First-principles data

Calculations on the reaction Ge-H* + GeCl4 → Ge-Cl* + GeHCl3 on H-passivated Ge(100)-2×1 with each dimer atom bonded to one H (1.28 nm² cell) with r2SCAN+rVV10 yield a d_TS(Ge–Cl) of the bond formed in the reaction of 2.77 Å, a d_TS(Ge–H) of the bond formed in the reaction of 1.60 Å, a Ge–H separation at the saddle point for the bond that breaks of 1.86 Å and a lower bound on ν_imag of the transition state of 124 cm^-1.